Simulation summary

Within r²SCAN+rVV10 shifted to the HSE06 gap, C16H15N2O3P (space group P-1, no. 2) is found to have a direct absorption onset at α = 1 μm⁻¹ of 3.74 eV, a calculated onset energy in excess of the band gap E_g of 0.07 eV, a direct absorption onset at α = 10 μm⁻¹ of 4.43 eV, an optical absorption coefficient for vertical transitions at a wavelength of 589 nm of 0.00 per μm and an ideal solar cell efficiency η (thickness L = 0.5 μm, direct absorption) of 0.4 %.

KLiBaCl4 (space group P21/m, no. 11) was studied in r²SCAN+rVV10 shifted to the HSE06 gap, where its direct absorption onset at α = 1 μm⁻¹ equals 6.75 eV, its calculated onset energy in excess of the band gap E_g equals 0.35 eV, its direct absorption onset at α = 10 μm⁻¹ equals 7.37 eV, its optical absorption coefficient for vertical transitions at a wavelength of 589 nm equals 0.00 per μm and its ideal solar cell efficiency η (thickness L = 0.5 μm, direct absorption) equals 0.0 %.

Within r²SCAN+U shifted to the HSE06 gap, CaY2VO6 (space group P1, no. 1) is found to have a direct absorption onset at α = 1 μm⁻¹ of 3.12 eV, a calculated onset energy in excess of the band gap E_g of 0.05 eV, a direct absorption onset at α = 10 μm⁻¹ of 4.71 eV, an optical absorption coefficient for vertical transitions at a wavelength of 589 nm of 0.00 per μm and an ideal solar cell efficiency η (thickness L = 0.5 μm, direct absorption) of 1.8 %.

Within r²SCAN+U shifted to the HSE06 gap, perovskite YbCoO3 is found to have a direct absorption onset at α = 1 μm⁻¹ of 3.17 eV, a calculated onset energy in excess of the band gap E_g of 0.03 eV, a direct absorption onset at α = 10 μm⁻¹ of 3.29 eV, an optical absorption coefficient for vertical transitions at a wavelength of 589 nm of 0.00 per μm and an ideal solar cell efficiency η (thickness L = 0.5 μm, direct absorption) of 2.9 %.

LiNiBO3 (lithium nickel borate) (space group P-1, no. 2) was studied in r²SCAN+U shifted to the HSE06 gap, where its direct absorption onset at α = 1 μm⁻¹ equals 4.79 eV, its calculated onset energy in excess of the band gap E_g equals 0.13 eV, its direct absorption onset at α = 10 μm⁻¹ equals 5.39 eV, its optical absorption coefficient for vertical transitions at a wavelength of 589 nm equals 0.00 per μm and its ideal solar cell efficiency η (thickness L = 0.5 μm, direct absorption) equals 0.0 %.

Within r²SCAN+U+rVV10 shifted to the HSE06 gap, CoSbO2Br (space group P21/m, no. 11) is found to have a direct absorption onset at α = 1 μm⁻¹ of 3.68 eV, a calculated onset energy in excess of the band gap E_g of 0.35 eV, a direct absorption onset at α = 10 μm⁻¹ of 4.40 eV, an optical absorption coefficient for vertical transitions at a wavelength of 589 nm of 0.00 per μm and an ideal solar cell efficiency η (thickness L = 0.5 μm, direct absorption) of 0.7 %.

C11H18O3S2 (space group C2, no. 5) was studied in r²SCAN+rVV10 shifted to the HSE06 gap, where its direct absorption onset at α = 1 μm⁻¹ equals 4.27 eV, its calculated onset energy in excess of the band gap E_g equals 0.08 eV, its direct absorption onset at α = 10 μm⁻¹ equals 5.79 eV, its optical absorption coefficient for vertical transitions at a wavelength of 589 nm equals 0.00 per μm and its ideal solar cell efficiency η (thickness L = 0.5 μm, direct absorption) equals 0.0 %.

Within r²SCAN+rVV10 shifted to the HSE06 gap, FrHBrCl (space group Pm, no. 6) is found to have a direct absorption onset at α = 1 μm⁻¹ of 5.57 eV, a calculated onset energy in excess of the band gap E_g of 0.06 eV, a direct absorption onset at α = 10 μm⁻¹ of 6.56 eV, an optical absorption coefficient for vertical transitions at a wavelength of 589 nm of 0.00 per μm and an ideal solar cell efficiency η (thickness L = 0.5 μm, direct absorption) of 0.0 %.

Within r²SCAN+U shifted to the HSE06 gap, Sr6ScCr(BO3)6 (space group R-3, no. 148) is found to have a direct absorption onset at α = 1 μm⁻¹ of 6.01 eV, a calculated onset energy in excess of the band gap E_g of 0.59 eV, a direct absorption onset at α = 10 μm⁻¹ of 6.11 eV, an optical absorption coefficient for vertical transitions at a wavelength of 589 nm of 0.00 per μm and an ideal solar cell efficiency η (thickness L = 0.5 μm, direct absorption) of 0.0 %.

C2H9N2O5PTi (space group P21/c, no. 14) was studied in r²SCAN+U+rVV10 shifted to the HSE06 gap, where its direct absorption onset at α = 1 μm⁻¹ equals 4.96 eV, its calculated onset energy in excess of the band gap E_g equals 0.03 eV, its direct absorption onset at α = 10 μm⁻¹ equals 5.01 eV, its optical absorption coefficient for vertical transitions at a wavelength of 589 nm equals 0.00 per μm and its ideal solar cell efficiency η (thickness L = 0.5 μm, direct absorption) equals 0.0 %.

Within r²SCAN+rVV10 shifted to the HSE06 gap, AgAuCl2 (space group C2/m, no. 12) is found to have a direct absorption onset at α = 1 μm⁻¹ of 3.93 eV, a calculated onset energy in excess of the band gap E_g of 0.60 eV, a direct absorption onset at α = 10 μm⁻¹ of 4.20 eV, an optical absorption coefficient for vertical transitions at a wavelength of 589 nm of 0.00 per μm and an ideal solar cell efficiency η (thickness L = 0.5 μm, direct absorption) of 0.1 %.

Within r²SCAN+rVV10 shifted to the HSE06 gap, C26H28CdN4O8 (space group P-1, no. 2) is found to have a direct absorption onset at α = 1 μm⁻¹ of 4.00 eV, a calculated onset energy in excess of the band gap E_g of 0.32 eV, a direct absorption onset at α = 10 μm⁻¹ of 4.73 eV, an optical absorption coefficient for vertical transitions at a wavelength of 589 nm of 0.00 per μm and an ideal solar cell efficiency η (thickness L = 0.5 μm, direct absorption) of 0.2 %.

CsLa(SO4)2 (caesium lanthanum sulfate) (space group P-3, no. 147) was studied in r²SCAN shifted to the HSE06 gap, where its direct absorption onset at α = 1 μm⁻¹ equals 7.41 eV, its calculated onset energy in excess of the band gap E_g equals 0.12 eV, its direct absorption onset at α = 10 μm⁻¹ equals 7.56 eV, its optical absorption coefficient for vertical transitions at a wavelength of 589 nm equals 0.00 per μm and its ideal solar cell efficiency η (thickness L = 0.5 μm, direct absorption) equals 0.0 %.

Within r²SCAN+rVV10 shifted to the HSE06 gap, Co(NH3)3(CN)3 (space group R-3, no. 148) is found to have a direct absorption onset at α = 1 μm⁻¹ of 6.46 eV, a calculated onset energy in excess of the band gap E_g of 0.50 eV, a direct absorption onset at α = 10 μm⁻¹ of 6.75 eV, an optical absorption coefficient for vertical transitions at a wavelength of 589 nm of 0.00 per μm and an ideal solar cell efficiency η (thickness L = 0.5 μm, direct absorption) of 0.0 %.

Tl2FeSnCl6 (space group P-1) was studied in r²SCAN+U+rVV10 shifted to the HSE06 gap, where its direct absorption onset at α = 1 μm⁻¹ equals 3.50 eV, its calculated onset energy in excess of the band gap E_g equals 0.10 eV, its direct absorption onset at α = 10 μm⁻¹ equals 3.68 eV, its optical absorption coefficient for vertical transitions at a wavelength of 589 nm equals 0.00 per μm and its ideal solar cell efficiency η (thickness L = 0.5 μm, direct absorption) equals 1.2 %.

KGaSe3 (space group P1, no. 1) was studied in r²SCAN+rVV10 shifted to the HSE06 gap, where its direct absorption onset at α = 1 μm⁻¹ equals 2.86 eV, its calculated onset energy in excess of the band gap E_g equals 0.14 eV, its direct absorption onset at α = 10 μm⁻¹ equals 3.32 eV, its optical absorption coefficient for vertical transitions at a wavelength of 589 nm equals 0.00 per μm and its ideal solar cell efficiency η (thickness L = 0.5 μm, direct absorption) equals 5.8 %.